We ran DFT (PBEsol) on Hf3PdCoNiAl3 [P-6, #174] and found that its average DOS within approximately ±0.2 eV of the Fermi level is 0.423 states/eV per atom.